Within DD-PBE0 on HSE06 geometries, Ti on Zr's site next to Y on Zr's site in monoclinic ZrO2 (P21/c) (charge 0, spin 1/2, about C1 symmetry) (remark: a lower, rearranged state exists) is found to have a summed spin population Σρ(O) of 1.04 electrons, a summed spin population Σρ(Ti) of -0.02 electrons, a summed spin population Σρ(Y) of 0.00 electrons and a summed spin population Σρ(Zr) of -0.03 electrons.
Substitutional vanadium on the titanium site in tetragonal STO (I4/mcm) (charge -1, spin 1, about C1 symmetry) was studied in r²SCAN on HSE06 geometries (remark: some of the distortion may be the host's own), where its summed spin population Σρ(O) equals 0.08 electrons, its summed spin population Σρ(Sr) equals 0.01 electrons, its summed spin population Σρ(Ti) equals 0.33 electrons and its summed spin population Σρ(V) equals 1.58 electrons.